DFT results

Within HSE, a film, in (010) orientation, of La₃Pd₃Ge (lanthanum palladium germanide) (slab thickness of about 9 Å, indexed in the ordered cell, La atoms nearest the surface replaced with Y) is found to have a calculated band gap E_g of 0.00 eV.
The (100) surface of Ca-La-Ru compound CaLa₂Ru (space group C2/m) (6.3 Å thick film) was studied in HSE12 (remark: doubtful: it includes the strain energy of another functional's geometry), where its surface energy equals 0.39 J/m².
Within r²SCAN, a neutral tellurium antisite on the silver site (Te_Ag) (6-fold site) in Pt₃Ag₃Te₈ (platinum silver telluride) (space group R3̄m) (28-atom supercell) is found to have an electronic density of states near the Fermi level (within about 0.4 eV) of 0.438 states/eV per atom.
Within DD-PBE0, a substitutional iron impurity at the antimony site (Fe_Sb) (next to 3 Se and 3 Te) in Sb₂Se₂Te (space group R3m) (1 in every 14 substituted) is found to have a calculated width of the largest electronic gap close to E_F of 0.382 eV, a calculated E_gap (HOMO-LUMO) of 0.382 eV, a total magnetization of the cell of 5 μB and a maximum atom-resolved spin moment of 3.418 μB.
Within GGA-PBEsol, the (100) surface of Ca-Fe-Sn compound CaFeSn₃ (space group I4mm) (4.7 Å thick film) is found to have a vacuum work function of 4.04 eV.
A neutral H interstitial in SnGe3Te4 (space group Pm) (32-atom cell, from the pure elements) was studied in SevenNet-l3i5 (machine-learned potential) (remark: doubtful: it includes the strain energy of another functional's geometry), where its formation energy equals 0.63 eV.
The (100) surface of Sc-Ru-Pt-Sn compound ScRuPtSn (space group I4̄m2) (10.7 Å thick film) was studied in HSE, where its vacuum work function equals 3.96 eV.
Within N12, Ti₄AlSiC₂ (space group P6̄m2) is found to have an electronic density of states near the Fermi level (within about 0.2 eV) of 0.407 states/eV per atom.
Within GGA-PBEsol, Ga₃Al₂P₄Sb (space group C2) is found to have a calculated band gap E_g of 0.65 eV.
A sheet of γ-InSe (space group R3m) (3 layers) was studied in r2SCAN+D3(BJ), where its ionization potential equals 5.76 eV.
A substitutional calcium impurity at the ruthenium site (Ca_Ru) in FeSi-type RuSi (space group P2₁3) (1 in every 16 substituted) was studied in HSE (remark: doubtful: it includes the strain energy of another functional's geometry), where its substitution energy equals 3.60 eV.
Within HSE, Zr substituting for Nb in HfNb2Mo3 (space group P4/mmm) (1 in 8) (remark: doubtful: it includes the strain energy of another functional's geometry) is found to have a substitution energy of 0.74 eV.